Simulation summary

Tl2Zr(BO3)2 (R-3m, #166) | r2SCAN+rVV10 | electrons per atom (filled shells, Tl 6s): 1.8 | band centre from the valence band top (filled shells, Tl 6s): -2.75 eV | electrons per atom (filled shells, Tl 6p): 0.6 | band centre from the valence band top (filled shells, Tl 6p): -3.09 eV | electrons per atom (filled shells, Zr 4d): 1.8 | band centre from the valence band top (filled shells, Zr 4d): -4.09 eV
BaBiO2F (P21/m, #11) | DFT-r2SCAN | electrons per atom (filled shells, O 2p): 5.1 | band centre from the valence band top (filled shells, O 2p): -1.80 eV | electrons per atom (filled shells, F 2p): 5.8 | band centre from the valence band top (filled shells, F 2p): -2.92 eV
BaFeCr2O8 (P-1) | r2SCAN+U | electrons per atom (filled shells, Ba 5p): 5.9 | band centre from the valence band top (filled shells, Ba 5p): -12.16 eV | electrons per atom (filled shells, Fe 3d): 6.0 | band centre from the valence band top (filled shells, Fe 3d): -3.87 eV | electrons per atom (filled shells, Cr 3d): 3.9 | band centre from the valence band top (filled shells, Cr 3d): -5.51 eV
cubic double perovskite strontium magnesium molybdenum oxide | DFT-r2SCAN | electrons per atom (filled shells, Mo 4d): 3.3 | band centre from the valence band top (filled shells, Mo 4d): -4.40 eV | electrons per atom (filled shells, O 2p): 5.1 | band centre from the valence band top (filled shells, O 2p): -2.17 eV
Rh2Pt9Au (P4/mmm, #123) | DFT-r2SCAN | electrons per atom (filled shells, Rh 4d): 8.1 | band centre from the Fermi level (filled shells, Rh 4d): -2.74 eV | electrons per atom (filled shells, Pt 5d): 8.9 | band centre from the Fermi level (filled shells, Pt 5d): -3.41 eV | electrons per atom (filled shells, Au 5d): 9.6 | band centre from the Fermi level (filled shells, Au 5d): -4.48 eV
CsRb2PuF6 (P21/c, #14) | r2SCAN+U | electrons per atom (filled shells, Pu 5f): 5.2 | band centre from the valence band top (filled shells, Pu 5f): -0.47 eV | electrons per atom (filled shells, F 2p): 5.7 | band centre from the valence band top (filled shells, F 2p): -5.06 eV
K2LaP2S7 (P21/c, #14) | r2SCAN+rVV10 | electrons per atom (filled shells, S 3p): 4.7 | band centre from the valence band top (filled shells, S 3p): -2.04 eV
Bi2FeInO6 (R3, #146) | r2SCAN+U | electrons per atom (filled shells, In 5s): 0.5 | band centre from the valence band top (filled shells, In 5s): -5.23 eV | electrons per atom (filled shells, In 5p): 0.7 | band centre from the valence band top (filled shells, In 5p): -3.79 eV | electrons per atom (filled shells, O 2p): 5.0 | band centre from the valence band top (filled shells, O 2p): -2.46 eV
CoPd2Pt8 (C2/m, #12) | DFT-r2SCAN | electrons per atom (filled shells, Co 3d): 7.5 | band centre from the Fermi level (filled shells, Co 3d): -2.81 eV | electrons per atom (filled shells, Pd 4d): 9.2 | band centre from the Fermi level (filled shells, Pd 4d): -2.83 eV | electrons per atom (filled shells, Pt 5d): 8.9 | band centre from the Fermi level (filled shells, Pt 5d): -3.41 eV
K3AgPb2O6 (C2/m, #12) | DFT-r2SCAN | electrons per atom (filled shells, K 3p): 5.9 | band centre from the valence band top (filled shells, K 3p): -13.15 eV | electrons per atom (filled shells, Ag 4d): 9.9 | band centre from the valence band top (filled shells, Ag 4d): -1.81 eV | electrons per atom (filled shells, Pb 6s): 1.0 | band centre from the valence band top (filled shells, Pb 6s): -7.53 eV
Nd3Pd5Sn5 (C2/m, #12) | DFT-r2SCAN | electrons per atom (filled shells, Sn 5p): 2.7 | band centre from the Fermi level (filled shells, Sn 5p): -2.89 eV
Ti6TaIn (R-3m) | DFT-r2SCAN | electrons per atom (filled shells, In 5p): 3.0 | band centre from the Fermi level (filled shells, In 5p): -2.31 eV
Rb4GeSiTe6 (P1, #1) | r2SCAN+rVV10 | electrons per atom (filled shells, Rb 4p): 6.0 | band centre from the valence band top (filled shells, Rb 4p): -10.80 eV | electrons per atom (filled shells, Ge 4s): 1.4 | band centre from the valence band top (filled shells, Ge 4s): -9.05 eV | electrons per atom (filled shells, Ge 4p): 2.5 | electrons per atom (filled shells, Si 3p): 2.5
La2TiRh4Ge3 (P-4m2, #115) | DFT-r2SCAN | electrons per atom (filled shells, La 5d): 2.1 | band centre from the Fermi level (filled shells, La 5d): -2.53 eV | electrons per atom (filled shells, La 4f): 0.2 | band centre from the Fermi level (filled shells, La 4f): -1.95 eV | electrons per atom (filled shells, Ti 3d): 2.7 | band centre from the Fermi level (filled shells, Ti 3d): -2.07 eV
C11H15ClN2O2 (P21/m, #11) | r2SCAN+rVV10 | electrons per atom (filled shells, C 2p): 2.8 | band centre from the valence band top (filled shells, C 2p): -5.19 eV | electrons per atom (filled shells, H 1s): 0.6 | band centre from the valence band top (filled shells, H 1s): -5.34 eV | electrons per atom (filled shells, O 2p): 4.4 | band centre from the valence band top (filled shells, O 2p): -3.90 eV
CaPdGa (P-62m, #189) | DFT-r2SCAN | electrons per atom (filled shells, Pd 4d): 9.5 | band centre from the Fermi level (filled shells, Pd 4d): -3.31 eV | electrons per atom (filled shells, Ga 4s): 1.4 | band centre from the Fermi level (filled shells, Ga 4s): -6.11 eV | electrons per atom (filled shells, Ga 4p): 2.4 | band centre from the Fermi level (filled shells, Ga 4p): -2.54 eV
C16H13BN2 (P21, #4) | r2SCAN+rVV10 | electrons per atom (filled shells, N 2p): 3.9 | band centre from the valence band top (filled shells, N 2p): -6.62 eV
ZrPdPt2 (P4/mmm, #123) | DFT-r2SCAN | electrons per atom (filled shells, Zr 4d): 2.8 | band centre from the Fermi level (filled shells, Zr 4d): -4.44 eV | electrons per atom (filled shells, Pd 4d): 9.2 | band centre from the Fermi level (filled shells, Pd 4d): -4.18 eV | electrons per atom (filled shells, Pt 5d): 9.0 | band centre from the Fermi level (filled shells, Pt 5d): -4.40 eV
C16H17ClO6 (C2, #5) | r2SCAN+rVV10 | electrons per atom (filled shells, C 2p): 2.7 | band centre from the valence band top (filled shells, C 2p): -4.38 eV | electrons per atom (filled shells, H 1s): 0.6 | band centre from the valence band top (filled shells, H 1s): -4.94 eV | electrons per atom (filled shells, O 2p): 4.5 | band centre from the valence band top (filled shells, O 2p): -3.37 eV
W2Rh3Ir3 (Pm, #6) | DFT-r2SCAN | electrons per atom (filled shells, W 5d): 4.8 | band centre from the Fermi level (filled shells, W 5d): -3.84 eV | electrons per atom (filled shells, Rh 4d): 8.2 | band centre from the Fermi level (filled shells, Rh 4d): -3.65 eV | electrons per atom (filled shells, Ir 5d): 7.8 | band centre from the Fermi level (filled shells, Ir 5d): -4.02 eV
K8CaSe6 (I-42m, #121) | r2SCAN+rVV10 | electrons per atom (filled shells, K 3p): 6.0 | band centre from the Fermi level (filled shells, K 3p): -13.36 eV | electrons per atom (filled shells, Se 4p): 5.2 | band centre from the Fermi level (filled shells, Se 4p): -0.77 eV
C9H14N4O4 (P21, #4) | r2SCAN+rVV10 | electrons per atom (filled shells, N 2p): 3.6 | band centre from the valence band top (filled shells, N 2p): -4.62 eV
Dy5C2Br9 (P21/c) | r2SCAN+rVV10 | electrons per atom (filled shells, Dy 5d): 1.9 | electrons per atom (filled shells, C 2p): 3.2 | electrons per atom (filled shells, Br 4p): 5.3 | band centre from the valence band top (filled shells, Br 4p): -3.70 eV
NaClO2 (C2/c, #15) | DFT-r2SCAN | electrons per atom (filled shells, Cl 3p): 3.5 | band centre from the valence band top (filled shells, Cl 3p): -5.91 eV | electrons per atom (filled shells, O 2p): 4.7 | band centre from the valence band top (filled shells, O 2p): -3.74 eV
La2Pt4Sn3Ge (P-4m2, #115) | DFT-r2SCAN | electrons per atom (filled shells, La 5d): 2.1 | band centre from the Fermi level (filled shells, La 5d): -2.51 eV | electrons per atom (filled shells, La 4f): 0.2 | band centre from the Fermi level (filled shells, La 4f): -1.92 eV | electrons per atom (filled shells, Pt 5d): 9.0 | band centre from the Fermi level (filled shells, Pt 5d): -3.60 eV
FrV2Cl8 (C2/m, #12) | r2SCAN+U+rVV10 | electrons per atom (filled shells, V 3d): 3.4 | band centre from the Fermi level (filled shells, V 3d): -2.90 eV | electrons per atom (filled shells, Cl 3p): 5.4 | band centre from the Fermi level (filled shells, Cl 3p): -3.16 eV
CaCuV2O7 (P2/c, #13) | r2SCAN+U | electrons per atom (filled shells, Cu 3d): 9.1 | band centre from the valence band top (filled shells, Cu 3d): -3.10 eV | electrons per atom (filled shells, V 3d): 2.9 | band centre from the valence band top (filled shells, V 3d): -3.17 eV | electrons per atom (filled shells, O 2p): 4.9 | band centre from the valence band top (filled shells, O 2p): -2.21 eV
silver plumbite (C2/c, #15) | DFT-r2SCAN | electrons per atom (filled shells, O 2p): 5.0 | band centre from the valence band top (filled shells, O 2p): -3.25 eV
Ba2In4Sn3Ge (P-4m2, #115) | DFT-r2SCAN | electrons per atom (filled shells, Ge 4p): 3.0 | band centre from the Fermi level (filled shells, Ge 4p): -2.46 eV
BaAgAuSb2 (P4/nmm, #129) | r2SCAN+rVV10 | electrons per atom (filled shells, Ba 5p): 6.0 | band centre from the Fermi level (filled shells, Ba 5p): -13.85 eV | electrons per atom (filled shells, Ag 4d): 9.9 | band centre from the Fermi level (filled shells, Ag 4d): -4.84 eV | electrons per atom (filled shells, Au 5d): 9.7 | band centre from the Fermi level (filled shells, Au 5d): -5.05 eV
LiBi3O4Cl2 (Amm2, #38) | DFT-r2SCAN | electrons per atom (filled shells, Bi 6s): 1.7 | band centre from the valence band top (filled shells, Bi 6s): -8.07 eV | electrons per atom (filled shells, Bi 6p): 1.4 | band centre from the valence band top (filled shells, Bi 6p): -3.18 eV | electrons per atom (filled shells, O 2p): 5.0 | band centre from the valence band top (filled shells, O 2p): -2.30 eV
Ba2CuAlF9 (P21, #4) | r2SCAN+U | electrons per atom (filled shells, F 2p): 5.8 | band centre from the valence band top (filled shells, F 2p): -3.10 eV